Calculated properties

Calculations on ordered Ag2Zn0.5Cd0.5AlTe4 (C2) with r2SCAN+D4 yield a heat of formation of -0.31 eV per atom.